TaWMoP3 (Pmm2), neutral Ta vacancy (site 2 of 2), 48-atom cell
functional: HSE06
DOS near E_F (about ±0.4 eV): 0.304 states/eV per atom

tetragonal ordered Ga0.8Al0.2As (I-4), lead substitutional on aluminum, 1 in every 4 substituted
functional: optB88-vdW
remark: doubtful: it includes the strain energy of another functional's geometry
substitutional energy: 2.0 eV

trigonal ZrMgSb2 (P-3m1), copper substitutional on magnesium, 1 in every 9 substituted
functional: v2-sregTM
DOS near E_F (about ±0.4 eV): 0.339 states/eV per atom

La2AgF8 (C2/m), (010) surface, 11.3 Å film
functional: HISS
remark: doubtful: it includes the strain energy of another functional's geometry
surface energy σ: 0.4 J/m²